DFT results

WZr on amorphous ZrO2
functional: r²SCAN
remark: a learned potential made the glass; this method failed a lab check: effective work function on HfO₂
effective work function: 3.729 eV

amorphous Al1O0.6N0.6 on GaAs
functional: r²SCAN with hybrid band edges
remark: a learned potential made the glass; this method failed its lab check
electron barrier: 1.253 eV
hole barrier: 2.214 eV

PdGa5/SiGe(100)
functional: r²SCAN with HSE06 band edges
remark: this method failed its lab check
electron barrier: 0.84 eV
hole barrier: 0.19 eV

ZrO2(110) (Fm-3m) contacted by Gd2BiO2(001) (I4/mmm)
functional: r²SCAN+rVV10 with HSE06 band edges
remark: this method failed a lab check: a barrier's change between two metals on one substrate; 4f levels left out
electron barrier: 0.35 eV
hole barrier: 4.64 eV

amorphous HfSiO4 with a PtV overlayer
functional: r²SCAN
remark: a learned potential made the glass; this method failed a lab check: effective work function on HfO₂
effective work function: 4.429 eV

IrSi/Ga2AsP(001)
functional: r²SCAN with HSE06 band edges
remark: this method failed a lab check: a barrier's change between two contacts on one III–V crystal; this method failed a lab check: a barrier's change between two nitrides or other such compounds on Si or Ge
electron barrier: 1.19 eV
hole barrier: 0.62 eV

NiMnSb(110) (F-43m) grown on InGaP2(100) (P-4m2) [zincblende (110)]
functional: r²SCAN+rVV10
shortest distance across: 2.21 Å
interface dipole: -0.12 eV

NiB/6H-SiC(000-1)
functional: r²SCAN
interface energy: 1.29 J/m²

Ti(10-11) (P63/mmc) grown on TiCoSb(110) (F-43m)
functional: r²SCAN+rVV10
shortest distance across: 2.31 Å
interface dipole: 0.04 eV

Pt2Si/Si(110), with interfacial Se
functional: r²SCAN with HSE06 band edges
remark: this method failed its lab check
electron barrier: 0.34 eV
hole barrier: 0.78 eV

AlF3(0001) (R-3c) grown on CdAs2(100) (I4122)
functional: r²SCAN+rVV10
work of separation: 0.67 J/m²
shortest distance across: 2.21 Å
interface dipole: 3.00 eV

NiS(11-20) (R3m) grown on Te2O5(001) (P21)
functional: r²SCAN+rVV10
remark: this method failed a lab check: work of separation
work of separation: 0.77 J/m²

SrSb2O6(11-20) (P-31m) grown on ZrSe3(001) (P21/m)
functional: r²SCAN+rVV10
work of separation: 0.29 J/m²
shortest distance across: 2.93 Å
interface dipole: 0.60 eV

film of Ba2NF(0001) (R-3m) on InSe(0001) (P-6m2)
functional: r²SCAN+rVV10 with HSE06 band edges
valence offset (film less substrate): 0.77 eV
conduction offset (film less substrate): 1.51 eV

SrMnO3(111) (Pm-3m) grown on Ba3P2O8(0001) (R-3m)
functional: r²SCAN+rVV10
work of separation: 1.09 J/m²
shortest distance across: 2.64 Å
interface dipole: 0.38 eV

TiSi/N-terminated diamond(100)
functional: r²SCAN
interface energy: 1.83 J/m²

Pnma SrSnO3(001) on P-4m2 InGaSb2(100) [zincblende (110)]
functional: r²SCAN+rVV10 with HSE06 band edges
valence offset (film less substrate): -3.59 eV
conduction offset (film less substrate): -0.13 eV

Ti(0001) on polar orthorhombic hafnia-type ZrO2(110)
functional: r²SCAN+rVV10 with HSE06 band edges
electron barrier: 1.05 eV

palladium containing dissolved tantalum at 600 kelvin
functional: r²SCAN
free energy of segregation to grain boundaries: -0.005 eV
segregation energy at the deepest site: -0.159 eV
volume added per dissolved atom: 1.225 Å³

TiN(001) on LaScO3(001) (orthorhombic perovskite structure)
functional: r²SCAN+rVV10
remark: this method failed a lab check: a work of adhesion's change between two substrates
work of separation: 1.14 J/m²
work of adhesion (at most twice the metal's surface energy): 1.14 J/m²
contact angle: 111 degrees

Ru(0001) on RuB2(210)
functional: r²SCAN+rVV10
remark: this method failed its lab check
work of separation: 4.31 J/m²
work of adhesion (at most twice the metal's surface energy): 4.31 J/m²
contact angle: 71 degrees

K3OI(100) (Pm-3m) grown on ZnGa2S4(100) (I-4)
functional: r²SCAN+rVV10
work of separation: 0.89 J/m²
shortest distance across: 1.62 Å
interface dipole: -2.72 eV

GdSi2 on β-Ga2O3(001)
functional: r²SCAN with HSE06 band edges
remark: this method failed its lab check; 4f levels left out
electron barrier: -0.02 eV
hole barrier: 4.21 eV

amorphous Ta0.8Tb0.2O2.3 on 4H-SiC
functional: r²SCAN with hybrid band edges
remark: a learned potential made the glass; 4f levels left out
hole barrier: 2.298 eV